At the r2SCAN level, Ba2LaSbO6 (space group C2/m) shows a gap slope with pressure of 56.5 meV/GPa, a computed gap slope with log volume of -7.21 eV, a computed least direct gap slope with log volume of -7.39 eV and a hydrostatic bulk modulus of 128 GPa.
According to r²SCAN+U, MoNiSr₂O₆ (space group I4/m) has an electron mass (in the ab plane) of 3.2 m_e and an electron mass (along c) of 2.6 m_e.
According to r²SCAN+rVV10 shifted to the HSE06 gap, Cs₄Ge₃Br₁₀ (space group I4/mmm) has a refractive index at 589 nm (across c) of 2.73 and a refractive index at 589 nm (along c) of 2.53.
According to r2SCAN, AlCuF₅ (space group Immm) has a nearest neighbours (Al–F) of 1.77 Å and a nearest neighbours (Cu–F) of 1.84 Å.
At the r2SCAN level, Ba6PdPt2Au (space group R3) shows an electrons per atom (filled shells, Ba 5p) of 6.0, a band centre from the Fermi level (filled shells, Ba 5p) of -14.08 eV, an electrons per atom (filled shells, Pd 4d) of 9.7, a band centre from the Fermi level (filled shells, Pd 4d) of -2.68 eV, an electrons per atom (filled shells, Pt 5d) of 9.5 and a band centre from the Fermi level (filled shells, Pt 5d) of -2.74 eV.
At the r2SCAN level, the 193Ir Mössbauer spectrum of Y2IrZnC (space group P4/mmm) shows an isomer shift against Ir metal (Ir) of 1.22 mm/s.
According to r²SCAN shifted to the HSE06 gap, Np₄Na₃O₁₂ (space group C2/c) has a refractive index at long wavelengths of 2.07, an electronic permittivity of 4.28, a refractive index at 589 nm of 2.15, a birefringence at long wavelengths of 0.091, a birefringence at 589 nm of 0.104 and a Abbe number of 14.
According to r²SCAN+rVV10, La₆SiSe₃S₂ (space group C2/m) has a resistivity times mean free path along worst axis of 30.7 ×10⁻¹⁶ Ω m².
At the r2SCAN level, Zn₈Ag₃Y (space group P3m1) shows an electrons per atom (filled shells, Y 4d) of 2.9, a band centre from the Fermi level (filled shells, Y 4d) of -2.55 eV, an electrons per atom (filled shells, Ag 4d) of 9.9, a band centre from the Fermi level (filled shells, Ag 4d) of -5.15 eV, an electrons per atom (filled shells, Zn 3d) of 10 and a band centre from the Fermi level (filled shells, Zn 3d) of -7.96 eV.
At the r2SCAN level, NiCuIn4 (space group I4/mcm) shows a formation energy of -0.1 eV per atom.
According to r²SCAN+rVV10, AuZnRbS₂ (space group Cmme) has a formation energy of -0.9 eV per atom.
At the r2SCAN level, TiScC₂ (space group P6₃/mmc) shows a mean Bader charge (Sc) of 1.68 e, a mean Bader charge (Ti) of 1.59 e and a mean Bader charge (C) of -1.64 e.
According to r2SCAN, Pt₈Rh₂Mn (space group C2/m) has a magnetic moment of 0.0 μB per atom.
At the r2SCAN level, Al₃La₃Si₂ (space group Cmcm) shows a mean Bader basin volume (La) of 25.1 Å³, a mean Bader basin volume (Al) of 19.2 Å³ and a mean Bader basin volume (Si) of 32.1 Å³.
According to r²SCAN+rVV10, RhMnTe₄ (space group P2/m) has a shear modulus of 18.9 GPa, a Young's modulus of 49.7 GPa, a Poisson ratio of 0.32, a density of 7.35 g/cm³, a hydrostatic bulk modulus of 42.4 GPa and a universal anisotropy index of 1.3.
According to r2SCAN, In₃Mg₁₃ (space group Amm2) has a plasma frequency of 5.43 eV, a rms Fermi velocity of 8.45 ×10⁵ m/s, a resistivity times mean free path of 15.1 ×10⁻¹⁶ Ω m², a lowest plasma frequency of 5.13 eV, a highest plasma frequency of 5.67 eV and a resistivity times mean free path along best axis of 14.3 ×10⁻¹⁶ Ω m².